r²SCAN with a full core hole gives an O atom (neighbours Ga at 1.93 Å (which has 5 O), Zn at 2.04 Å (4 O), In at 2.19 Å (6 O), In at 2.22 Å (6 O)) in a-InGaZnO$_{4}$ obtained at a quenching rate of 270 K ps⁻¹ (defect-free, quenched sample 4, 1 eV broadening, energy scale calibrated to ZnO's measured peak) (remark: such values missed their lab check; a learned potential made the glass) an O K-edge absorption onset at a cross section of 0.25 Mb of 532.22 eV, an E$_{centroid}$ (O K-edge XAS, 528–548 eV) of 538.42 eV, an O K-edge XANES peak energy (peak 1 of 2) of 533.9 eV and an O K-edge absorption peak energy (2nd of 2 peaks) of 539.4 eV.